DFT results

Calculations on Ga on Zr's site next to a vacancy of O in monoclinic ZrO2 [P21/c] (in its lowest form at each charge) with DD-r2SCAN (remark: not checked against measurements) yield a transition level ε(+/2+) measured from the VBM of 0.90 eV, a pressure coefficient of ε(+2/+1) − E_V of -3 meV/GPa and a pressure coefficient of the energy separation from the (+2/+1) level up to the CBM of 5 meV/GPa.
With harmonic transition-state theory on r2SCAN+rVV10//rev-vdW-DF2, we obtain for iodine transfer from SiBr2I* to the Sc/Si-terminated ScSi(010) surface (c < a < b axis convention) to give SiBr2* and I* (remark: the same calculation in rev-vdW-DF2 missed its lab check on barriers; the saddle is mainly another motion than the bond's breaking; further bonds break past the saddle) a 200 °C forward rate constant, log10(k/s⁻¹) of 11.3, a 300 °C forward rate constant, log10(k/s⁻¹) of 11.5, a 400 °C forward rate constant, log10(k/s⁻¹) of 11.7 and a lg(k_rev/s⁻¹) at 300 °C, site-normalised, unit coverages of -1.0.
Calculations on Si2Cl6 adsorbed on Si-terminated NiSi2(111) precovered with 15.6 Ni per nm² (cell cross-section 1.15 nm^2) with rev-vdW-DF2 yield a total net Bader charge summed over the adsorbate atoms of -0.09 e, a ΔΦ (after minus before adsorption) of -0.75 eV and a highest harmonic wavenumber of the adsorbate of 574 cm-1.
Calculations on the protolytic elimination of HI from Ta(OH)3I2 + H2O to form Ta(OH)4I in the gas phase with transition-state theory with Eckart tunneling on ωB97M-V//ωB97X-D3(BJ) (remark: this method missed its lab check on rates; overstated, as the saddle lies below the reactants) yield a log₁₀ of the rate coefficient in cm³ molecule⁻¹ s⁻¹ at 100 °C in the high-pressure limit of -11.6, a log₁₀ of the rate coefficient in cm³ molecule⁻¹ s⁻¹ at 200 °C in the high-pressure limit of -12.2, a log₁₀ of the rate coefficient in cm³ molecule⁻¹ s⁻¹ at 300 °C in the high-pressure limit of -12.5 and a log₁₀ of the rate coefficient in cm³ molecule⁻¹ s⁻¹ at 400 °C in the high-pressure limit of -12.7.
Calculations on the reaction Ni(tmeda)Cl* → Ni(tmeda)* + Cl* on Ni/Si-terminated NiSi(010) (axes b < a < c) (tmeda: tetramethylethylenediamine) with RPBE//rev-vdW-DF2 (remark: this method puts whole depositions too far uphill; may include a sideways shift of the top layer, which this method favours) yield a ΔE of reaction with adsorbates at infinite separation of -0.34 eV.
With r2SCAN+rVV10, we obtain for the etch step CH3F(g) → CH3 (on 1 O) + F (on 1 Ge) (CH3F breaking its C-F bond) on pristine (110) facet of rutile-phase GeO2 (supercell cross-section 1.07 nm²) (remark: sensitive to the slab's thickness) a ΔE_ZPE, adsorbed reactant to TS of -0.08 eV, a zero-point energy difference, transition state minus isolated reactants of -0.02 eV, a zero-point energy correction to the adsorption energy prior to reaction of 0.06 eV and a ZPE(product) − ZPE(separated reactants) of 0.07 eV.
Calculations on the reaction La* + PEt3(g) → La(PEt3)* at a top La atom (originally bonded to 9 F) on (0001) LaF3 surface (1.33 nm^2 surface supercell) with HSE06-D3(BJ)//r2SCAN+rVV10 (remark: not checked against measurements) yield a ligand-uptake reaction energy of -1.27 eV.
Calculations on the aqueous conversion of [Zr(C2H3O3)(OH)(H2O)5]²⁺ (dodecahedral, singlet, ligand bound by 1 alcohol OH and 1 carboxyl O, protonated at coordinated alcohol O) to [Zr(C2H3O3)(OH)(H2O)4]²⁺ (pentagonal bipyramidal, singlet, ligand bound by 1 alcohol OH and 1 carboxyl O, protonated at coordinated alcohol O) (balanced by liquid water; ligand, in any protonation state: glycolate) with PBE0-D3(BJ)/SMD//B3LYP-D4 with no outer waters (remark: not checked against measurements) yield a standard Gibbs free energy change at 25 °C of -12.8 kJ mol⁻¹.
Calculations on adsorbed CHC(CH)O on Al/Ru-terminated RuAl(110) with optB88-vdW//rev-vdW-DF2 (remark: the same calculation in rev-vdW-DF2 missed its lab check) yield a formation energy relative to CH4(g), H2O(g) and H2(g) of 3.66 eV.
Calculations on the reaction Ni(EtCp)2(g) + 28 N2O(g) → Ni(s) + 14 CO2(g) + 9 H2(g) + 28 N2(g) with RPBE//rev-vdW-DF2 (remark: this method missed its lab check, putting depositions too far uphill) yield an electronic energy of reaction of -65.90 eV, a reaction Gibbs energy at 200 °C with all gaseous species at partial pressures of 1 bar of -83.24 eV, a reaction Gibbs energy at 300 °C with all gaseous species at partial pressures of 1 bar of -86.26 eV and a reaction Gibbs energy at 400 °C with all gaseous species at partial pressures of 1 bar of -89.35 eV.
With GGA-PBEsol, we obtain for Co [P63/mmc] (under a constant hydrostatic tension of 2 GPa, in shear on (0001) along [1-100], other stresses relaxed, stress and strain counted from the hydrostatic state) a shear force per unit deformed area at 14% shear strain of 3.96 GPa.
With r²SCAN, we obtain for the point defect Sc_Si in zincblende GeSi [F-43m] (remark: this charge state isn't settled) a Bader charge on Sc for defect charge state q = 0 of 1.50 e and a Bader charge on Sc for defect charge state q = -1 of 1.52 e.
With r2SCAN ΔSCF on r2SCAN+rVV10 geometries, we obtain for a surface N atom (bonded to 3 Si; 2.0 Å below the adsorbate-free surface's top heavy atom; N-Si 1.72 to 1.75 Å) beside reacted WF6 (split into F4W (on N) and 2 × F (on Si)) on pristine (10-10) facet of β-phase Si3N4 (adsorbed at a surface density of 0.76 × 10¹⁴ per cm²) (remark: its lab check passed, but had no case like this; other products may be lower) a BE(N 1s) relative to E_vac of the surface prior to adsorption (single-line experimental calibration) of 402.72 eV, a ΔE_B(N 1s) relative to the substrate line of -0.79 eV, an initial-state contribution to the N 1s core-level shift relative to the substrate peak of -0.75 eV and a final-state component of the N 1s CLS (referenced to the substrate line) of -0.04 eV.
With rev-vdW-DF2, we obtain for the band of the symmetric C-H stretch of CH3 bonded to Si (3 modes per cell) at the reacting site after the step SiMe3Cl → SiMe3* + Cl* on uncovered TiN(100) (supercell cross-section 1.2 nm²) (remark: not checked against measurements; the product may have lower forms) an IR band intensity per simulation cell (electric field along the surface normal) of 0.3 km/mol.
Calculations on SiH2Cl2 on Si-terminated tetragonal WSi2(112) with 8.0 preadsorbed Cl atoms per nm² (cell cross-section 1.24 nm^2) with rev-vdW-DF2 (remark: the surface itself rearranges; the layer rearranges into a lower form than its reference; the layer has a lower arrangement that the search missed; may include a further rebuilding of the surface) yield a r(Cl–Si) within the adsorbate of 2.06 Å and a r(Si–H) within the adsorbate of 1.48 Å.
Calculations on the etch step *Ga + *PH2 + HCl(g) → *Ga-Cl + PH3(g) (HCl turning PH2 into PH3; once the site has reacted with 2 HCl) on clean (110) surface of GaP (1.25 nm^2 surface supercell) with transition-state theory on rev-vdW-DF2//r2SCAN+rVV10 (remark: not checked against measurements; a lower path may exist; the products lie above the transition state; the saddle may be that of another motion) yield a log10 of the rate of passing over the activation barrier in s⁻¹ per available site, gas reactant at 1 Torr, 25 °C of -2.6, a log10 of the rate of passing over the activation barrier in s⁻¹ per available site, gas reactant at 1 Torr, 250 °C of -0.3, a log10 of the rate of passing over the activation barrier in s⁻¹ per available site, gas reactant at 1 Torr, 600 °C of 1.2, a log10(k/s⁻¹) from the adsorbed state at 25 °C of 2.3, a log10(k/s⁻¹) from the adsorbed state at 250 °C of 6.9 and a log10(k/s⁻¹) from the adsorbed state at 600 °C of 9.4.